Computed values

Task: estimate the SG4 result for a neutral zinc-on-magnesium antisite ($\mathrm{Zn_{Mg}}$) in hexagonal Mg$_{2}$Cu$_{3}$Zn (No. 194) (36-atom simulation cell).
Answer: electronic density of states near the Fermi level (within about 0.4 eV) 0.345 states/eV per atom

Task: estimate the GGA-PBEsol result for an iron-on-nickel substitution ($\mathrm{Fe_{Ni}}$) in tetragonal TiRh$_{2}$Ni (No. 123) (sublattice concentration 1/8).
Answer: electronic density of states near the Fermi level (within about 0.4 eV) 0.885 states/eV per atom, spin polarization near the Fermi level -0.54 % and maximum local spin moment 2.129 μ_B

Q: What does GGA-PBEsol give for a neutral missing zirconium atom ($\mathrm{v_{Zr}}$) (site 1 of 2) in orthorhombic Zr$_{4}$TiZn (No. 65) (36-atom simulation cell)?
A: The electronic density of states near the Fermi level (within about 0.4 eV) is 1.303 states/eV per atom.

Task: estimate the HSE result for a neutral missing zirconium atom ($\mathrm{v_{Zr}}$) (4-fold site) in tetragonal Zr$_{5}$TaGe$_{4}$ (No. 83) (30-atom simulation cell).
Answer: electronic density of states near the Fermi level (within about 0.4 eV) 0.444 states/eV per atom

Q: What does r²SCAN give for a scandium-on-zirconium substitution ($\mathrm{Sc_{Zr}}$) (14-fold site) in orthorhombic Zr$_{3}$GeN (No. 63) (sublattice concentration 1/18)?
A: The electronic density of states near the Fermi level (within about 0.4 eV) is 0.454 states/eV per atom.

Q: What does optB88-vdW give for tetragonal Sr$_{2}$MgCu$_{3}$As$_{4}$ (No. 115)?
A: The electronic density of states near the Fermi level (within about 0.4 eV) is 0.175 states/eV per atom.

Q: What does GGA-PBEsol give for an indium-on-zinc substitution ($\mathrm{In_{Zn}}$) in tetragonal AuCu$_{3}$Zn$_{4}$ (No. 123) (sublattice concentration 1/16)?
A: The electronic density of states near the Fermi level (within about 0.4 eV) is 0.250 states/eV per atom.

Q: What does optPBE-vdW give for YScInAl (P4mm)?
A: The electronic density of states near the Fermi level (within about 0.4 eV) is 0.640 states/eV per atom.

Q: What does HSE06+D3(BJ) give for Mo2Re2S5Te3 (Pm)?
A: The electronic density of states near the Fermi level (within about 0.4 eV) is 0.296 states/eV per atom.

Task: estimate the r2SCAN+SOC result for a neutral missing tungsten atom ($\mathrm{Va_{W}}$) (site 1 of 2) in monoclinic VW$_{3}$Cr$_{2}$B$_{4}$ (No. 5) (30-atom simulation cell).
Answer: electronic density of states near the Fermi level (within about 0.4 eV) 0.424 states/eV per atom

Task: estimate the GGA-PBEsol result for a chlorine-on-oxygen substitution ($\mathrm{Cl_{O}}$) (site 1 of 4) in orthorhombic HfW$_{2}$RuO$_{8}$ (No. 35) (sublattice concentration 1/16).
Answer: electronic density of states near the Fermi level (within about 0.4 eV) 0.376 states/eV per atom

Task: estimate the r2SCAN+SOC result for a neutral La interstitial in BaLaBi (I4/mmm) (30-atom cell).
Answer: electronic density of states near the Fermi level (within about 0.4 eV) 1.006 states/eV per atom

Task: estimate the r²SCAN result for a nitrogen-on-oxygen substitution ($\mathrm{N_{O}}$) (4-fold site) in rhombohedral Y$_{6}$BiO$_{12}$ (No. 148) (4.17% N doping).
Answer: electronic density of states near the Fermi level (within about 0.4 eV) 0.077 states/eV per atom

Task: estimate the AM05 result for a niobium-on-scandium substitution ($\mathrm{Nb_{Sc}}$) in tetragonal CaScTiPt$_{2}$ (No. 119) (sublattice concentration 1/5).
Answer: electronic density of states near the Fermi level (within about 0.4 eV) 0.738 states/eV per atom

Task: estimate the HSE result for tetragonal Mg$_{7}$Sc (No. 139).
Answer: electronic density of states near the Fermi level (within about 0.4 eV) 0.440 states/eV per atom

Task: estimate the TM result for monoclinic ordered Hf$_{0.375}$Zr$_{0.5}$Ti$_{0.125}$N (No. 8).
Answer: electronic density of states near the Fermi level (within about 0.4 eV) 0.340 states/eV per atom

Task: estimate the HSE result for trigonal La$_{3}$Pd$_{2}$CuAl$_{3}$ (No. 157).
Answer: electronic density of states near the Fermi level (within about 0.4 eV) 0.429 states/eV per atom

Task: estimate the GGA-PBEsol result for an arsenic-on-nitrogen substitution ($\mathrm{As_{N}}$) in hexagonal Ti$_{2}$ZnN (No. 194) (sublattice concentration 1/8).
Answer: electronic density of states near the Fermi level (within about 0.4 eV) 0.583 states/eV per atom

Q: What does GGA-PBEsol give for a neutral missing magnesium atom ($\mathrm{v_{Mg}}$) (10-fold site) in monoclinic Mg$_{3}$La$_{4}$Co$_{2}$ (No. 10) (36-atom simulation cell)?
A: The electronic density of states near the Fermi level (within about 0.4 eV) is 0.965 states/eV per atom.

Q: What does mBEEF give for rhombohedral Ta$_{6}$Nb$_{6}$Pd$_{3}$Pt (No. 146)?
A: The electronic density of states near the Fermi level (within about 0.4 eV) is 1.011 states/eV per atom.

Task: estimate the r²SCAN result for orthorhombic Mg$_{2}$Ag$_{3}$In (No. 65).
Answer: electronic density of states near the Fermi level (within about 0.4 eV) 0.235 states/eV per atom

Q: What does r²SCAN give for neutral interstitial calcium ($\mathrm{Ca_{i}}$) in tetragonal Cs$_{4}$CaF$_{5}$ (No. 87) (30-atom simulation cell)?
A: The electronic density of states near the Fermi level (within about 0.4 eV) is 0.192 states/eV per atom.

Q: What does HSE give for trigonal Mg$_{3}$RhAl$_{3}$Si$_{2}$ (No. 157)?
A: The electronic density of states near the Fermi level (within about 0.4 eV) is 0.292 states/eV per atom.

Task: estimate the HSE result for a nitrogen-on-germanium substitution ($\mathrm{N_{Ge}}$) in rhombohedral ordered Ge$_{0.125}$Si$_{0.875}$ (No. 166) (biaxial ε$_{∥}$ = +0.8% in (0001) ({111} in cubic indices), 1/4 substitution).
Answer: electronic density of states near the Fermi level (within about 0.4 eV) 0.353 states/eV per atom

Q: What does GGA-PBEsol give for a zinc-on-indium substitution ($\mathrm{Zn_{In}}$) (site 2 of 5) in orthorhombic NiAg$_{8}$In$_{5}$ (No. 38) (10% Zn doping)?
A: The electronic density of states near the Fermi level (within about 0.4 eV) is 0.336 states/eV per atom.

Task: estimate the vdW-DF-cx result for TaCoNiSi3 (R3m).
Answer: electronic density of states near the Fermi level (within about 0.4 eV) 0.267 states/eV per atom

Q: What does GGA-PBEsol give for a neutral missing copper atom ($\mathrm{v_{Cu}}$) in hexagonal La$_{2}$Cu$_{3}$Al (No. 194) (36-atom simulation cell)?
A: The electronic density of states near the Fermi level (within about 0.4 eV) is 0.550 states/eV per atom.

Task: estimate the HSE result for tetragonal BaTi$_{4}$O$_{6}$ (No. 123).
Answer: electronic density of states near the Fermi level (within about 0.4 eV) 0.283 states/eV per atom

Q: What does GGA-PBEsol give for a neutral missing nickel atom ($\mathrm{v_{Ni}}$) (14-fold site) in tetragonal Ru$_{2}$CoNi$_{2}$Al$_{5}$ (No. 99) (40-atom simulation cell)?
A: The electronic density of states near the Fermi level (within about 0.4 eV) is 0.466 states/eV per atom.

Q: What does r²SCAN give for Cu substituting for Ag in Ba4AgIn (P4/mmm) (1 in 4)?
A: The electronic density of states near the Fermi level (within about 0.4 eV) is 1.002 states/eV per atom.

Task: estimate the rVV10 result for monoclinic Hf$_{3}$PtS$_{4}$Te$_{4}$ (No. 10).
Answer: electronic density of states near the Fermi level (within about 0.4 eV) 0.323 states/eV per atom, G$_{VRH}$ 16.00 GPa, E$_{Hill}$ 40.11 GPa and ν$_{H}$ 0.254

Q: What does WC give for a zinc-on-silver substitution ($\mathrm{Zn_{Ag}}$) in orthorhombic PtAg$_{2}$Cu$_{3}$ (No. 47) (sublattice concentration 1/12)?
A: The electronic density of states near the Fermi level (within about 0.4 eV) is 0.335 states/eV per atom.